Computed values

Compound; Case; Functional; Electron affinity χ [eV]
MoSe₂; nanosheet, strained +1% along both in-plane axes; LAK; 4.23